{"formula": "aqueous cleavage of the Si-O bond of Si(CH=CH2)(OH)2-OSiH3 (a cluster model of a low-k film or a silane's monolayer) by HF2⁻", "case": "associative attack at 1 molar etchant, with 3 more water molecules included explicitly", "xc": "r2SCAN-D4/SMD//B3LYP-D4", "remark": "this method missed its lab check", "Gibbs energy of the reactant complex relative to the separated reactants (25 °C) [kJ/mol]": 5.8, "Gibbs energy of the first transition state relative to the separated reactants (Si-F forms, 25 °C) [kJ/mol]": 41.8, "Gibbs energy of the intermediate relative to the separated reactants (adduct, 25 °C) [kJ/mol]": 30.9, "Gibbs energy of the second transition state relative to the separated reactants (Si-O breaks and H transfer, 25 °C) [kJ/mol]": 39.5, "Gibbs energy of the product complex relative to the separated reactants (25 °C) [kJ/mol]": 0.7}
{"formula": "the aqueous cleavage of the B-O bond of BF2-OSi(OH)3 (a cluster model of borosilicate glass) by acid hydrolysis with H3O⁺", "case": "3 further explicit waters, etchant at 1 mol/L, associative path", "xc": "ωB97M-V/C-PCM//B3LYP-D4", "remark": "this method missed its lab check; probably too high, as the hydronium must stay beside the bond", "Gibbs energy of the reactant complex relative to the separated reactants (25 °C) [kJ/mol]": 36.8, "Gibbs energy of the first transition state relative to the separated reactants (B-O forms and H transfer, 25 °C) [kJ/mol]": 33.0, "Gibbs energy of the first intermediate relative to the separated reactants (adduct, 25 °C) [kJ/mol]": 20.2, "Gibbs energy of the second intermediate relative to the separated reactants (adduct, 25 °C) [kJ/mol]": 22.8, "Gibbs energy of the product complex relative to the separated reactants (25 °C) [kJ/mol]": 31.5}